Computed values

PbMgCd₂Zn₂Se₆ (Cm) by HSE06 => V/N 27.1 Å^3/atom